DFT results

Formula; Symmetry; System; Theory; Em(V_Li) along the lowest-barrier path (HSE06) [eV]
orthorhombic Li2CoP4O12; Pnma; ion: Li, by: vacancy, directions: 1; HSE06 (on a learned potential's structures, which DFT didn't relax again where its forces were small, with any size correction from that potential's own relaxations, and in HSE06's lattice); 0.36